First-principles data

Task: estimate the the study of a defect in HSE06 (in r2SCAN's lattice) result for cobalt substituting for zinc in O1 Zn1.
Answer: HSE06 defect emission peak energy 0.61 eV and classical defect capture barrier ΔEb from HSE06 0.10 eV